Calculated properties

Within DFT-PBEsol, the (11-20) surface of ScInGaN3 (P3m1, No. 156) (film 4.8 angstroms in thickness) is found to have a work function φ of 4.57 eV.
Within DFT-PBEsol, the (010) surface of VSn2 (Fddd, No. 70) (film 4.7 angstroms in thickness) is found to have a work function φ of 4.25 eV.
A two-dimensional structure of CuSe (P4/nmm, No. 129) (thickness of 3 layers) was studied in rev-vdW-DF2, where its DOS within ~0.2 eV of E_F equals 0.721 states/eV per atom.
Within DFT-PBEsol, the (110) surface of Y2Sc3N5 (I4/mmm, No. 139) (film 9.3 angstroms in thickness) is found to have a surface formation energy of 1.06 J/m².